## HfZn2Al (P4/mmm), (112) surface
DFT-PBEsol results
work function φ: 4.11 eV

## In7As5S3 (Cm)
r2SCAN+rVV10 results
E_f: -0.45 eV per atom

## CdGa2SnP4 (P-42m)
DFT-r2SCAN results
volumetric mass density: 4.52 g/cm^3
E_hull (compound itself excluded from the hull): 43 meV per atom
crystal binding energy relative to isolated atoms: 3.25 eV per atom

## delafossite CuScO2 (R-3m)
DFT-HSE06 results
HSE06 frequency of the strongest IR mode: 352 1/cm
band strength A of the most intense infrared absorption with the HSE06 hybrid functional: 2005 km/mol per formula unit
total IR intensity per unit volume (HSE06): 56.01 km/mol per Å³
HSE06 IR intensity ratio I_max/ΣI: 70 %
highest zone-centre vibrational wavenumber from HSE06, excluding the LO shift: 701 1/cm

## KNa4Ca4(AsO4)4F (P1)
DFT-r2SCAN results
shear modulus: 35 GPa
E: 90 GPa

## InGaAs2 (I-42d), (110) surface
r2SCAN+rVV10 results
IP: 5.15 eV

## W2Ir3B5 (Imm2)
r2SCAN+rVV10 results
bulk modulus B: 331 GPa

## Pd3SnO8 (P2/m), temperature: 300
DFT-r2SCAN results
κL along the highest-κ direction at 300 K (r2SCAN, BTE): 80.94 W/m-K
r2SCAN-BTE orientationally averaged lattice thermal conductivity at 300 K in the isotopically pure limit: 44.86 W/m-K
fractional four-phonon contribution to the inverse lifetime of heat-carrying phonons at 300 K from Boltzmann transport theory at the r2SCAN level: 4.4 %
phonon mean free path at which the normalized cumulative κL reaches 0.5 (BTE with r2SCAN, T = 300 K): 94.6 nm
κph,a (300 K, r2SCAN BTE): 16.40 W/m-K
lattice contribution to the thermal conductivity along b at 300 K (Boltzmann transport, r2SCAN meta-GGA): 80.94 W/m-K

## CaGe4Se5 (P1)
r2SCAN+rVV10 results
bulk modulus B: 38 GPa

## Nb6PtAl (Pm-3), (110) surface
DFT-r2SCAN results
E_surf: 2.55 J/m2

## Mg4VO5 (P-3m1)
r2SCAN+U results
maximum magnetic moment on an individual atom: 2.20 μ_B
magnetisation μ0M: 0.00 T
E(lowest non-FM order) − E(FM): -266 meV per magnetic atom

## KCoMn2O6 (P-31m), temperature: 300
Boltzmann equation in r2SCAN+U results
mean fractional phonon linewidth ⟨Γ/ω⟩ at T = 300 K from r²SCAN+U: 0.7 %
relative contribution of phonon coherences to the lattice thermal conductivity at 300 K (BTE, r2SCAN+U): 0.81 %

## KSbO3 (Cmcm)
DFT-r2SCAN results
bulk modulus B: 100 GPa

## TmYO2BrCl (P3m1), temperature: 300
r2SCAN+D4 results
r2SCAN-BTE orientationally averaged lattice thermal conductivity at 300 K in the isotopically pure limit: 12.04 W/m-K
fractional four-phonon contribution to the inverse lifetime of heat-carrying phonons at 300 K from Boltzmann transport theory at the r2SCAN level: 6.0 %
phonon mean free path at which the normalized cumulative κL reaches 0.5 (BTE with r2SCAN, T = 300 K): 45.5 nm

## Si20BC18N (Pmm2)
DFT-r2SCAN results
E_f: -0.30 eV per atom

## MnNi7 (Fm-3m)
DFT-r2SCAN results
volume per atom: 10.8 A^3/atom

## Al3Ti4N7 (P3m1)
DFT-r2SCAN results
E_f: -1.69 eV per atom

## LaCoTeO6 (P6322)
DFT-r2SCAN results
total magnetic moment per atom: 0.00 Bohr magnetons per atom

## Sr2Ac3N3H4 (I4/mmm)
DFT-r2SCAN results
electron effective mass for density of states calculations: 0.71 m_0
DOS effective mass md* for holes: 2.80 m_0
closest approach in energy of the next band to the lowest conduction band in the vicinity of the CBM: 0.63 eV
electron effective mass in the lightest direction: 0.26 m_0
absolute CBM offset between spin channels: 0.00 eV
splitting between the lowest and next conduction bands at the conduction band minimum: 0.71 eV

## ZnO (P4/nmm)
r2SCAN+rVV10, without spin-orbit coupling, over all directions results
effective mass of electrons: 0.23 m_0
measured: ZnO (phase not stated): electron mass = 0.27 m_e (4 K)

## hexagonal YAlO3 (P63/mmc), (10-10) surface
DFT-r2SCAN results
E_surf: 0.88 J/m2

## K3WN3 (C2/m), (11-1) surface
DFT-r2SCAN results
IP: 2.43 eV

## SiS (Pnma)
r2SCAN+D4 results
calculated energy gap: 0.28 eV

## BeSiN2 (P41212)
DFT-HSE06 results
calculated energy gap: 6.40 eV